DFT results

* monoclinic WMoSi₄ (C2/m, monoclinic): MACE-MPA-0 (machine-learned potential) (remark: without LO-TO splitting) highest Γ-point phonon frequency 400 1/cm
* rhombohedral Al₂NP (R3̄m, rhombohedral): SevenNet-0 (machine-learned potential) (remark: without LO-TO splitting) highest Γ-point phonon frequency 357 1/cm